{"formula": "CuLa5Ni4O20Sr5", "sg": "No. 1", "case": "interstitial carbon atom", "xc": "r2SCAN meta-GGA", "binding energy of one added C atom [eV]": -0.51, "volume that one added C atom takes up [Å³]": 37.0, "change of the cell's net moment with one C atom added [μB]": 4}
{"formula": "HfN4Sc3", "sg": "No. 65", "case": "interstitial carbon atom", "xc": "r2SCAN meta-GGA", "binding energy of one added C atom [eV]": -4.39, "volume that one added C atom takes up [Å³]": 12.3, "change of the cell's net moment with one C atom added [μB]": 0.00}
{"formula": "CdPd12Zr3", "sg": "No. 123", "case": "interstitial carbon atom", "xc": "r2SCAN meta-GGA", "binding energy of one added C atom [eV]": -1.89, "volume that one added C atom takes up [Å³]": 7.5, "change of the cell's net moment with one C atom added [μB]": 0.00}
{"formula": "C54-titanium disilicide", "case": "interstitial carbon atom", "xc": "r2SCAN meta-GGA", "binding energy of one added C atom [eV]": -2.06, "volume that one added C atom takes up [Å³]": 2.5, "change of the cell's net moment with one C atom added [μB]": 0.00}
{"formula": "Mo3Pd13", "sg": "No. 38", "case": "interstitial carbon atom", "xc": "r2SCAN meta-GGA", "binding energy of one added C atom [eV]": -0.44, "volume that one added C atom takes up [Å³]": 7.9, "change of the cell's net moment with one C atom added [μB]": 0.00}
{"formula": "NdPPd", "sg": "No. 194", "case": "interstitial carbon atom", "xc": "r2SCAN meta-GGA", "remark": "4f moments left out", "binding energy of one added C atom [eV]": -2.23, "volume that one added C atom takes up [Å³]": 6.5, "change of the cell's net moment with one C atom added [μB]": 0.00}
{"formula": "Co3Pt5", "sg": "No. 65", "case": "interstitial carbon atom", "xc": "r2SCAN meta-GGA", "binding energy of one added C atom [eV]": -1.86, "volume that one added C atom takes up [Å³]": 4.9, "change of the cell's net moment with one C atom added [μB]": -1.25}
{"formula": "pentavanadium trisilicide", "sg": "No. 140", "case": "interstitial carbon atom", "xc": "r2SCAN meta-GGA", "binding energy of one added C atom [eV]": -0.73, "volume that one added C atom takes up [Å³]": 5.9, "change of the cell's net moment with one C atom added [μB]": 0.00}
{"formula": "Ni2Si2Zr", "sg": "No. 139", "case": "interstitial carbon atom", "xc": "r2SCAN meta-GGA", "binding energy of one added C atom [eV]": -2.63, "volume that one added C atom takes up [Å³]": 6.8, "change of the cell's net moment with one C atom added [μB]": 0.00}
{"formula": "Mg2Si", "sg": "Pnma", "case": "interstitial C", "xc": "r2SCAN meta-GGA", "binding energy of one added C atom [eV]": -1.76, "volume that one added C atom takes up [Å³]": 6.4, "change of the cell's net moment with one C atom added [μB]": 0.00}
{"formula": "O3RhSr2", "sg": "No. 71", "case": "interstitial carbon atom", "xc": "r2SCAN meta-GGA", "remark": "may include the filling of a band", "binding energy of one added C atom [eV]": -2.46}
{"formula": "C5Ta2Zr3", "sg": "No. 166", "case": "carbon self-interstitial", "xc": "r2SCAN meta-GGA", "binding energy of one added C atom [eV]": -3.94, "volume that one added C atom takes up [Å³]": 7.4, "change of the cell's net moment with one C atom added [μB]": 0.00}
{"formula": "Mo3Si4", "sg": "No. 139", "case": "interstitial carbon atom", "xc": "r2SCAN meta-GGA", "binding energy of one added C atom [eV]": -2.51, "volume that one added C atom takes up [Å³]": 10.4, "change of the cell's net moment with one C atom added [μB]": 0.00}
{"formula": "Ca2In8Pd", "sg": "No. 123", "case": "interstitial carbon atom", "xc": "r2SCAN meta-GGA", "binding energy of one added C atom [eV]": -2.38, "volume that one added C atom takes up [Å³]": 8.2, "change of the cell's net moment with one C atom added [μB]": 0.00}
{"formula": "BMg2Pt6", "sg": "No. 123", "case": "interstitial carbon atom", "xc": "r2SCAN meta-GGA", "binding energy of one added C atom [eV]": -0.85, "volume that one added C atom takes up [Å³]": 11.5, "change of the cell's net moment with one C atom added [μB]": 0.00}
{"formula": "Ge3Ru2", "sg": "No. 116", "case": "interstitial carbon atom", "xc": "r2SCAN meta-GGA", "binding energy of one added C atom [eV]": -4.01, "volume that one added C atom takes up [Å³]": 10.9, "change of the cell's net moment with one C atom added [μB]": 0.00}